{"compound": "InGaZnO4 in a low-density amorphous state at 4.75 g/cm³", "system": "O atom (bonded to 2 Ga and 1 Zn; 2.79 Å from the defect) at an O vacancy holding two H (charge 0; as two H on metals; the missing O was bonded to 2 In and 1 Ga; nearest metals Ga at 1.7 Å, In at 2.0 Å, In at 2.4 Å, Ga at 3.3 Å and Zn at 3.8 Å)", "method": "r2SCAN", "remark": "such values missed their lab check; a learned potential made the glass; the sign means little, as η is near 1", "oxygen-17 quadrupolar coupling C_Q [MHz]": 4.66, "EFG asymmetry parameter η": 0.94}